r2SCAN meta-GGA run on TbTa₂Os₂ (I4/mmm), (001) face finished: surface energy σ = 1.83 J m⁻²
the study of doping limits (r²SCAN, against HSE06's band edges) run on Cu₂BeSnTe₄ (I-4) finished: n-type Fermi-level pinning position below the conduction band edge = 0.28 eV, p-type doping limit above the VBM = -0.15 eV
r2SCAN meta-GGA run on orthorhombic LiO₂ finished: bulk modulus = 54 GPa
RPBE run on CsHgBi (P6₃/mmc), (11-20) face finished: E_vac − EF = 3.33 eV
r2SCAN meta-GGA run on Pd13B2 (P-1) finished: atomic volume = 14.1 Å³ per atom
r²SCAN+U+rVV10 run on Na3Mn(CO3)(PO4) (P21/m), (010) surface (remark: may be polar) finished: surface energy σ = 1.07 J m⁻²
HSE06 hybrid DFT run on Bi₃AsTe₆ (Pm) finished: computed smallest direct band-gap energy Eg,dir = 0.95 eV, computed Eg (with SOC) = 0.17 eV
r2SCAN meta-GGA run on W₃P (I-42m) finished: atomic volume = 14.5 Å³ per atom